DFT results

Compound; Case; Theory; Bond length Ge-H [Å]; Shortest bond length Ge-Ge [Å]; Longest bond length Ge-Ge [Å]
Ge(110) with a full monolayer of H, one bound to each top Ge atom; "surface Ge atom (bonded to H and 3 Ge; level with the surface's top heavy atom; one of 12 alike)"; r²SCAN+rVV10; 1.54; 2.43; 2.44